* Nb6V3O11 (P-3m1): PBEsol, on the structure from r2SCAN+U ε_∞ (PBEsol) 20.83